| formula | case | method | mean bond length ⟨r⟩ of the stretching bonds [Å] | Cartesian IFC between the bonded atoms in the bond direction [eV/Å²] |
|---|---|---|---|---|
| hydroxylated (101) face of α-cristobalite SiO₂ with 4.9 OH nm⁻² present as single silanols | band of the Hf-O stretch of OH bonded to Hf (mixed with the motion of the slab's own bonds; the highest in wavenumber of 3 such; one mode per cell) at the reacting site before the step Hf-O-H* + ZnEt2 → Hf-O-ZnEt* + C2H6 (earlier: HfCl4 binds at O-H and loses Cl as HCl, then H2O replaces the grafted group's Cl with OH, releasing HCl (three times)), simulation cell of 1.6 nm² | r2SCAN+rVV10 | 1.917 | 25.1 |